With HSE, we obtain for C(O) in monoclinic Ga2O3 (charge +1, spin 1/2, on the O site with 3 Ga at a mean 1.87 Å, about Cs symmetry, nucleus: Ga with 5 O at 1.91 to 2.10 Å and 1 C at 2.27 Å, 2.27 Å from the atom with the most spin) (remark: this charge is never the stable one; the sign means little, as η is near 1) a quadrupole coupling eQVzz/h of ⁶⁹Ga of 11.7 MHz and a field-gradient asymmetry η of 1.

Calculations on Cr(Ga) in monoclinic GaInO4Zn (space group P2/m, monoclinic) (Ga and Zn ordered in rows, charge 0, spin 3/2, about Cs symmetry, nucleus: Ga with 5 O at 1.90 to 2.14 Å, 3.06 Å from the atom with the most spin) with DD-PBE0 on HSE06 geometries yield a quadrupole coupling eQVzz/h of ⁶⁹Ga of 7.01 MHz and a net spin on the atom (in its Voronoi cell) of 0.006 electrons.

With r2SCAN on HSE06 geometries, we obtain for H(i)-V(Ga) in α-GaN (charge +1, spin 3/2, about Cs symmetry, nucleus: Ga with 4 N at 1.93 to 1.95 Å, 1.94 Å from the atom with the most spin, mean of 2 alike) (remark: a state with opposed spins is lower; the ground state is unsure) a quadrupole coupling eQVzz/h of ⁶⁹Ga of 12.2 MHz and a net spin on the atom (in its Voronoi cell) of -0.006 electrons.